Calculated properties

Bi₂Ni₂TiMg (space group I4̄2d, tetragonal) / r2SCAN / main component V_zz of the EFG tensor at Mg: 0.084 ×10²¹ V/m² / asymmetry parameter η of the Mg EFG tensor: 0.00 / Mg quadrupolar coupling magnitude: 0.402 MHz / highest pure quadrupole resonance frequency of magnesium: 0.121 MHz / main component V_zz of the EFG tensor at Ti: -0.37 ×10²¹ V/m² / asymmetry parameter η of the Ti EFG tensor: 0.00
NbCs₂F₆ (space group P3̄m1, trigonal) / r2SCAN / main component V_zz of the EFG tensor at Cs: -2.31 ×10²¹ V/m² / asymmetry parameter η of the Cs EFG tensor: 0.00 / Cs quadrupolar coupling magnitude: 0.191 MHz / highest pure quadrupole resonance frequency of cesium: 0.041 MHz / main component V_zz of the EFG tensor at Nb: -10.2 ×10²¹ V/m² / asymmetry parameter η of the Nb EFG tensor: 0.00
CuFrS (space group Cmcm, orthorhombic) / r2SCAN+rVV10 / main component V_zz of the EFG tensor at Fr: 11.0 ×10²¹ V/m² / asymmetry parameter η of the Fr EFG tensor: 0.56 / main component V_zz of the EFG tensor at Cu: -9.91 ×10²¹ V/m² / asymmetry parameter η of the Cu EFG tensor: 0.06 / Cu quadrupolar coupling magnitude: 52.7 MHz / highest pure quadrupole resonance frequency of copper: 26.4 MHz
ZnMo₂Hf₃ (space group Cmmm, orthorhombic) / r2SCAN / main component V_zz of the EFG tensor at Mo: -5.97 ×10²¹ V/m² / asymmetry parameter η of the Mo EFG tensor: 0.53 / Mo quadrupolar coupling magnitude: 3.18 MHz / highest pure quadrupole resonance frequency of molybdenum: 0.908 MHz / main component V_zz of the EFG tensor at Zn: 1.54 ×10²¹ V/m² / asymmetry parameter η of the Zn EFG tensor: 0.53
CAS2 (space group P1̄, triclinic) / r2SCAN / main component V_zz of the EFG tensor at Ca: 5.13 ×10²¹ V/m² / asymmetry parameter η of the Ca EFG tensor: 0.15 / Ca quadrupolar coupling magnitude: 5.06 MHz / highest pure quadrupole resonance frequency of calcium: 1.08 MHz
Al₂Ti₂Zr (space group P4/mbm, tetragonal) / r2SCAN / main component V_zz of the EFG tensor at Zr: 5.67 ×10²¹ V/m² / asymmetry parameter η of the Zr EFG tensor: 0.00 / Zr quadrupolar coupling magnitude: 24.1 MHz / highest pure quadrupole resonance frequency of zirconium: 7.24 MHz / main component V_zz of the EFG tensor at Ti: -4.72 ×10²¹ V/m² / asymmetry parameter η of the Ti EFG tensor: 0.21
Pt₉ZrSb₂ (space group P4/mmm, tetragonal) / r2SCAN / main component V_zz of the EFG tensor at Zr: -0.43 ×10²¹ V/m² / asymmetry parameter η of the Zr EFG tensor: 0.00 / Zr quadrupolar coupling magnitude: 1.83 MHz / highest pure quadrupole resonance frequency of zirconium: 0.550 MHz / main component V_zz of the EFG tensor at Sb: -1.70 ×10²¹ V/m² / asymmetry parameter η of the Sb EFG tensor: 0.00
MoLa₂O₆ (space group P2₁/c, monoclinic) / r2SCAN / main component V_zz of the EFG tensor at La: -12.5 ×10²¹ V/m² / asymmetry parameter η of the La EFG tensor: 0.42 / La quadrupolar coupling magnitude: 62.0 MHz / highest pure quadrupole resonance frequency of lanthanum: 13.1 MHz / main component V_zz of the EFG tensor at Mo: -3.48 ×10²¹ V/m² / asymmetry parameter η of the Mo EFG tensor: 0.47
CoCs₄Cl₆ (space group Cc, monoclinic) / r2SCAN+U+rVV10 / main component V_zz of the EFG tensor at Co: 1.06 ×10²¹ V/m² / asymmetry parameter η of the Co EFG tensor: 0.30 / Co quadrupolar coupling magnitude: 10.8 MHz / highest pure quadrupole resonance frequency of cobalt: 2.29 MHz
In₂AgCsCl₈ (space group R3̄, rhombohedral) / r2SCAN+rVV10 / main component V_zz of the EFG tensor at Cs: -1.40 ×10²¹ V/m² / asymmetry parameter η of the Cs EFG tensor: 0.00 / Cs quadrupolar coupling magnitude: 0.116 MHz / highest pure quadrupole resonance frequency of cesium: 0.025 MHz / main component V_zz of the EFG tensor at Ag: -0.34 ×10²¹ V/m² / asymmetry parameter η of the Ag EFG tensor: 0.00
Ga₄Pd₂NiY (space group R3̄m, rhombohedral) / r2SCAN / main component V_zz of the EFG tensor at Y: 1.80 ×10²¹ V/m² / asymmetry parameter η of the Y EFG tensor: 0.00 / main component V_zz of the EFG tensor at Pd: -1.27 ×10²¹ V/m² / asymmetry parameter η of the Pd EFG tensor: 0.00 / Pd quadrupolar coupling magnitude: 20.3 MHz / highest pure quadrupole resonance frequency of palladium: 6.09 MHz
CrAgRb₂Cl₆ (space group Fm3̄m, cubic) / r2SCAN+U+rVV10 / main component V_zz of the EFG tensor at Rb: 0.00 ×10²¹ V/m² / main component V_zz of the EFG tensor at Ag: 0.017 ×10²¹ V/m² / asymmetry parameter η of the Ag EFG tensor: 0.00 / main component V_zz of the EFG tensor at Cr: 0.00 ×10²¹ V/m² / main component V_zz of the EFG tensor at Cl: 14.4 ×10²¹ V/m² / asymmetry parameter η of the Cl EFG tensor: 0.00
Fr2ICl (space group R-3m) / r2SCAN+rVV10 / main component V_zz of the EFG tensor at Fr: 1.62 ×10²¹ V/m² / asymmetry parameter η of the Fr EFG tensor: 0.00 / main component V_zz of the EFG tensor at I: 2.56 ×10²¹ V/m² / asymmetry parameter η of the I EFG tensor: 0.00 / I quadrupolar coupling magnitude: 42.6 MHz / highest pure quadrupole resonance frequency of iodine: 12.8 MHz
PdLa₂S₃ (space group C2/c, monoclinic) / r2SCAN+rVV10 / main component V_zz of the EFG tensor at La: 7.74 ×10²¹ V/m² / asymmetry parameter η of the La EFG tensor: 0.51 / La quadrupolar coupling magnitude: 38.6 MHz / highest pure quadrupole resonance frequency of lanthanum: 8.04 MHz
Al₄PdRu₃ (space group Pmmm, orthorhombic) / r2SCAN / main component V_zz of the EFG tensor at Pd: 6.95 ×10²¹ V/m² / asymmetry parameter η of the Pd EFG tensor: 0.28 / Pd quadrupolar coupling magnitude: 111 MHz / highest pure quadrupole resonance frequency of palladium: 32.8 MHz
U₂AgTl₂S₆ (space group C2/m, monoclinic) / r2SCAN+rVV10 / main component V_zz of the EFG tensor at Tl: -7.20 ×10²¹ V/m² / asymmetry parameter η of the Tl EFG tensor: 0.08 / main component V_zz of the EFG tensor at Ag: -5.31 ×10²¹ V/m² / asymmetry parameter η of the Ag EFG tensor: 0.51
EuCu5In (space group R-3m) / r2SCAN / main component V_zz of the EFG tensor at In: -3.66 ×10²¹ V/m² / asymmetry parameter η of the In EFG tensor: 0.07 / In quadrupolar coupling magnitude: 68.4 MHz / highest pure quadrupole resonance frequency of indium: 11.4 MHz
Mg₄SiTe₆ (space group Cc, monoclinic) / r2SCAN+rVV10 / main component V_zz of the EFG tensor at Si: -0.54 ×10²¹ V/m² / asymmetry parameter η of the Si EFG tensor: 0.62
CuCoSrGe₂ (space group I4̄m2, tetragonal) / r2SCAN / main component V_zz of the EFG tensor at Ge: 10.1 ×10²¹ V/m² / asymmetry parameter η of the Ge EFG tensor: 0.23 / Ge quadrupolar coupling magnitude: 47.8 MHz / highest pure quadrupole resonance frequency of germanium: 7.93 MHz
Ca₅B₃O₉F (space group Cm, monoclinic) / r2SCAN / main component V_zz of the EFG tensor at F: 0.84 ×10²¹ V/m² / asymmetry parameter η of the F EFG tensor: 0.42
Rh₉MnV₂ (space group P4/mmm, tetragonal) / r2SCAN / main component V_zz of the EFG tensor at V: 0.05 ×10²¹ V/m² / asymmetry parameter η of the V EFG tensor: 0.00 / V quadrupolar coupling magnitude: 0.062 MHz / highest pure quadrupole resonance frequency of vanadium: 0.013 MHz / main component V_zz of the EFG tensor at Mn: 0.44 ×10²¹ V/m² / asymmetry parameter η of the Mn EFG tensor: 0.00
GaNiFe₂ (space group I4/mmm, tetragonal) / r2SCAN / main component V_zz of the EFG tensor at Fe: 4.41 ×10²¹ V/m² / asymmetry parameter η of the Fe EFG tensor: 0.00 / main component V_zz of the EFG tensor at Ni: -1.83 ×10²¹ V/m² / asymmetry parameter η of the Ni EFG tensor: 0.00 / Ni quadrupolar coupling magnitude: 7.17 MHz / highest pure quadrupole resonance frequency of nickel: 3.58 MHz
Ag₆PdMg₅ (space group Immm, orthorhombic) / r2SCAN / main component V_zz of the EFG tensor at Pd: -3.42 ×10²¹ V/m² / asymmetry parameter η of the Pd EFG tensor: 0.86 / Pd quadrupolar coupling magnitude: 54.5 MHz / highest pure quadrupole resonance frequency of palladium: 14.8 MHz
InAuBa₃ (space group Fmmm, orthorhombic) / r2SCAN / main component V_zz of the EFG tensor at In: -4.65 ×10²¹ V/m² / asymmetry parameter η of the In EFG tensor: 0.86 / In quadrupolar coupling magnitude: 86.9 MHz / highest pure quadrupole resonance frequency of indium: 13.6 MHz